Computed values

| formula | symmetry | system | functional | theoretical Eg [eV] |
|---|---|---|---|---|
| tetragonal Cu2ScPS2 | I4/mmm | lattice parameters set to YCu2PS2 values | DFT-PBE | 0.0 |
| tetragonal ordered Sn0.5Ge0.5O2 | I-4m2 | uniaxial strain ε = +1.2% along [001] | GW (G0W0@PBE) | 2.5 |